Computed values

1. a-InGaZnO₄ at a low density of 5.53 g/cm³, O atom (bonded to 1 In, 1 Ga and 1 Zn; to 1 In, 1 Ga and 2 Zn without the defect; 3.49 Å from the defect) at interstitial H (charge +1; as a hydroxyl; nearest metals Zn at 2.3 Å, Ga at 2.5 Å, In at 2.6 Å, Zn at 2.8 Å and In at 2.9 Å): HSE06 on r²SCAN geometries (remark: such values missed their lab check; a learned potential made the glass) NQCC C_Q for ¹⁷O 4.36 MHz
2. alpha-quartz SiO₂ (space group P3₂21), nitrogen at the oxygen position (N_O), charge +1, C1 symmetry, atom: the defect's N, with 2 Si as neighbours: r2SCAN ∠(Si–N–Si) 154 °